Computed values

Formula  Space group  Case  Theory  Remark  Result
orthorhombic BaPdS₂  Cmcm, #63  biaxially strained by -3% in the (001) plane  DFT-HSE06  -  theoretical smallest direct gap 1.723 eV; energy relative to the unstrained cell 17.34 meV/atom; mean in-plane stress, positive in tension -3.682 GPa
hexagonal ordered Hf₀.₅Zr₀.₅C  P6̄m2, #187  -  WC  doubtful: it includes the strain energy of another functional's geometry  formation energy -0.94 eV/atom